crystal & space group & case & functional & remark & result \\
\hline
baddeleyite-type hafnia & - & $\mathrm{Be_{Hf}}$, net spin moment: 0 μB for charge 0, 1 μB for charge -1, metastable defect configuration for charge -1 & hybrid DFT (HSE06) & it has rearranged away from the named sites; the same atoms are lower as another defect; one charge is never the lowest (negative U); the carrier changes its orbital on the way; one vibration describes it poorly; the host also self-traps holes; such barriers missed their lab check, and real ones can be far lower & classical activation energy for hole capture at charge -1, from the CC diagram 0.56 eV \\
wurtzite GaN & P63mc & interstitial Mo, net spin 3 μB at charge +3 and 2 μB at charge +2 & hybrid DFT (HSE06) & from an extrapolated curve; such barriers missed their lab check, and real ones can be far lower & classical electron capture barrier at charge +3 from the configuration coordinate diagram 0.42 eV \\
4H-silicon carbide & P6$_3$mc, hexagonal & $\mathrm{Rh_{Si}}$, at a hexagonal (h) Si lattice site, total spin moment 1 μB in the 0 charge state and 2 μB in the -1 charge state & HISS & from an extrapolated curve; such barriers missed their lab check, and real ones can be far lower & classical electron capture barrier at charge 0 from the configuration coordinate diagram 0.62 eV \\
beta-Si3N4 & P63/m & Re on Si's site, net spin 0 μB at charge -3 and 1 μB at charge -4 & hybrid DFT (HSE06) & one charge is never the lowest (negative U); an unsure charge correction; such barriers missed their lab check, and real ones can be far lower & classical electron capture barrier at charge -3 from the configuration coordinate diagram 0.10 eV; electron capture barrier from Marcus theory (initial charge state -3) 0.09 eV \\
quartz (silicon dioxide) & P3$_2$21, trigonal & $\mathrm{Fe_{i}}$, net spin moment: 3 μB for charge -1, 2 μB for charge -2, metastable defect configuration for charge -2 & DD-r2SCAN & one vibration describes it poorly; the carrier changes its orbital on the way; a real capture probably passes through an excited state; such barriers missed their lab check, and real ones can be far lower & classical electron capture barrier at charge -1 from the configuration coordinate diagram 1.04 eV \\
diamond cubic silicon & - & $\mathrm{Zn_{Si}}$, net magnetization 1 μB (q = -1), 0 μB (q = -2) & HISS & this level is far from its measurements; from an extrapolated curve; such barriers missed their lab check, and real ones can be far lower & classical activation energy for hole capture at charge -2, from the CC diagram 0.99 eV \\
α-aluminum oxide & - & $\mathrm{S_{O}}$, net magnetization 1 μB (q = +5), 0 μB (q = +4) & HISS & it has rearranged away from the named sites; an unsure charge correction; such barriers missed their lab check, and real ones can be far lower & classical activation energy for hole capture at charge +4, from the CC diagram 0.00 eV; Marcus barrier for valence-band hole capture by the +4 charge state 0.00 eV \\
IGZO (InGaZnO$_4$) & P2/m, monoclinic & $\mathrm{Ga_{Zn}}$–$\mathrm{V_{O}}$ pair, with an ordered cation distribution, O site with local environment 3 In + 1 Zn, mean neighbour distance 2.12 Å, net spin moment 1 μB when the charge is +2 and 0 μB when it is +1, in a metastable geometry when it is +1 & hybrid DFT (HSE06) & one charge is never the lowest (negative U); the pair isn't bound at some charges; one vibration describes it poorly; such barriers missed their lab check, and real ones can be far lower & classical electron capture barrier at charge +2 from the configuration coordinate diagram 0.00 eV; electron capture barrier from Marcus theory (initial charge state +2) 0.02 eV; classical activation energy for hole capture at charge +1, from the CC diagram 0.11 eV; Marcus barrier for valence-band hole capture by the +1 charge state 0.14 eV \\